potassium telluride (111) (Fm-3m)/silicon(111) (Fd-3m) heterointerface, lattice match 2 by r2SCAN+rVV10 with HSE06 band edges -> valence band offset ΔEv (positive if lower in Si) -2.19 eV, conduction band offset ΔEc (positive if lower in Si) -0.523 eV
boron arsenide (110) (F-43m)/AlInP2(112) (P-4m2) [zincblende (110)] heterointerface by r2SCAN+rVV10 with HSE06 band edges -> valence band offset ΔEv (positive if lower in AlInP2) 1.19 eV, conduction band offset ΔEc (positive if lower in AlInP2) 0.762 eV
barium hydride chloride (101) (P4/nmm)/CuNbO3(021) (C2/m) heterointerface by r2SCAN+rVV10 with HSE06 band edges -> valence band offset ΔEv (positive if lower in CuNbO3) -0.734 eV, conduction band offset ΔEc (positive if lower in CuNbO3) 1.46 eV
magnesium sulfide (100) (Fm-3m)/strontium titanate (100) (Pm-3m) heterointerface by r2SCAN+rVV10 with HSE06 band edges -> valence band offset ΔEv (positive if lower in SrTiO3) 1.62 eV, conduction band offset ΔEc (positive if lower in SrTiO3) 2.12 eV
zinc tungstate (010) (P2/c)/cobalt(II) fluoride (100) (P4_2/mnm) heterointerface by r2SCAN+rVV10 with HSE06 band edges -> valence band offset ΔEv (positive if lower in CoF2) -0.490 eV, conduction band offset ΔEc (positive if lower in CoF2) -1.11 eV
niobium pentoxide (100) (C2/c)/Ba2ZrO4(110) (I4/mmm) heterointerface by r2SCAN+rVV10 with HSE06 band edges -> valence band offset ΔEv (positive if lower in Ba2ZrO4) -0.532 eV, conduction band offset ΔEc (positive if lower in Ba2ZrO4) -1.04 eV
R3m MoS2(0001) on R-3m B(10-11) by r2SCAN+rVV10 with HSE06 band edges -> valence band offset ΔEv (positive if lower in B) -0.444 eV, conduction band offset ΔEc (positive if lower in B) -1.09 eV
La2TiO5(001) (Pnma)/strontium hydride (100) (Pnma) heterointerface by r2SCAN+rVV10 with HSE06 band edges -> valence band offset ΔEv (positive if lower in SrH2) -1.44 eV, conduction band offset ΔEc (positive if lower in SrH2) -0.558 eV
zinc selenide (100) (F-43m)/copper scandium oxide (11-20) (P6_3/mmc) heterointerface by r2SCAN+rVV10 with HSE06 band edges -> valence band offset ΔEv (positive if lower in CuScO2) 0.390 eV, conduction band offset ΔEc (positive if lower in CuScO2) -0.921 eV
P63mc GaN(10-10) on C2/c NdNbO4(110), fit 2 by r2SCAN+rVV10 with HSE06 band edges (remark: 4f levels left out) -> valence band offset ΔEv (positive if lower in NdNbO4) 1.27 eV, conduction band offset ΔEc (positive if lower in NdNbO4) -0.720 eV
RbNdO2(10-14) (R-3m)/Ag2BaSnSe4(001) (I222) heterointerface by r2SCAN+rVV10 with HSE06 band edges (remark: 4f levels left out) -> valence band offset ΔEv (positive if lower in Ag2BaSnSe4) -0.299 eV, conduction band offset ΔEc (positive if lower in Ag2BaSnSe4) 3.62 eV
Pmc21 AlGaN2(010) [wurtzite (10-10)] on I41/amd GdVO4(110) by r2SCAN+rVV10 with HSE06 band edges (remark: 4f levels left out) -> valence band offset ΔEv (positive if lower in GdVO4) 2.34 eV, conduction band offset ΔEc (positive if lower in GdVO4) 2.27 eV
Sr2Sn(001) (Pnma)/silicon(100) (Fd-3m) heterointerface by r2SCAN+rVV10 with HSE06 band edges -> valence band offset ΔEv (positive if lower in Si) 0.634 eV, conduction band offset ΔEc (positive if lower in Si) 0.0464 eV
Ca2Pt3O8(0001) (R-3m)/silicon carbide (111)A (F-43m) heterointerface, lattice match 2 by r2SCAN+rVV10 with HSE06 band edges -> valence band offset ΔEv (positive if lower in SiC) -0.522 eV, conduction band offset ΔEc (positive if lower in SiC) 0.217 eV
barium magnesium tungstate (110) (Fm-3m)/titanium trisulfide (10-1) (P2_1/m) heterointerface by r2SCAN+rVV10 with HSE06 band edges -> valence band offset ΔEv (positive if lower in TiS3) -2.01 eV, conduction band offset ΔEc (positive if lower in TiS3) 1.19 eV
Fm-3m NiO(100) on Pnma LaYO3(100) by r2SCAN+rVV10 with HSE06 band edges -> valence band offset ΔEv (positive if lower in LaYO3) 0.883 eV, conduction band offset ΔEc (positive if lower in LaYO3) -0.845 eV